Calculated properties

| Crystal | Space group | Case | Method | Distance from the Ca atom to its nearest neighbour, P (charge 0) [Å] | Displacement of the Ca atom from the lattice site (charge 0) [Å] | Distance from the Ca atom to its nearest neighbour, P (charge -1) [Å] | Displacement of the Ca atom from the lattice site (charge -1) [Å] |
|---|---|---|---|---|---|---|---|
| zinc-blende InP | F-43m | Ca on In's site | DD-RSH-CAM | 2.70 | 0.45 | 2.66 | 0.14 |